compound  space group  functional  remark  mixing energy relative to AlAs and AlSb in the F-43m structure [meV atom⁻¹]
tetragonal Al2SbAs  P-4m2  PBE0  doubtful: it includes the strain energy of another functional's geometry  40.50